With r2SCAN meta-GGA, we obtain for Mg substituting for Rh at the Σ3 (111)[1-10] symmetric tilt grain boundary in RhAl with the CsCl structure (substituting on the most open Rh site, one solute atom per 0.61 nm²) (remark: not checked against measurements) a ΔE_seg from a substitutional site in bulk RhAl (negative = attractive) of -1.26 eV.